First-principles data

Within HSE06 ΔSCF on r²SCAN+rVV10 geometries, a C atom (bonded to 2 H and 2 C; C-C 1.52 to 1.53 Å) of intact adsorbed BuOH on surface of dried amorphous SiO2, with exposed Si atoms under strain and 1.4 free OH per square nanometre (adsorbate coverage of 0.69 per nm²) (remark: its lab check passed, but had no case like this; one small patch, and a learned potential made the glass; the surface is metastable, as it has a lower form) is found to have a C 1s BE (vs. E_vac of the adsorbate-free surface, one-point calibration to experiment) of 290.80 eV.